Simulation summary

RPA+ on HSE06's orbitals predicts that vacancy-mediated iodine self-diffusion in rock-salt LiI (q=+1) has a hopping barrier ΔE_m for the shortest site-to-site jump (4.26 Å) of 0.68 eV.